DFT results

amorphous phase of In-Ga-Zn-O with 2:1:3 cation stoichiometry, In atom (bonded to 6 O; 3.72 Å from the defect) at an O vacancy (charge +2; the missing O was bonded to 2 In and 2 Zn; nearest metals Zn at 1.8 Å, In at 2.6 Å, Zn at 2.6 Å, In at 2.7 Å and In at 3.4 Å) by r²SCAN (remark: not checked against measurements; a learned potential made the glass; includes a lasting rearrangement of the glass; without the cell's charged background, about 0.2 eV higher per unit of positive charge; with the core hole its sign may differ) -> initial-state In 1s binding-energy shift (relative to its element's mean in the defect-free film) -0.35 eV, initial-state In 1s binding-energy shift (relative to the same atom without the defect) -0.18 eV